{"formula": "alpha-LiAlSi₂O₆", "xc": "HSE06 hybrid DFT", "shortest nearest-neighbor distance [Å]": 1.588}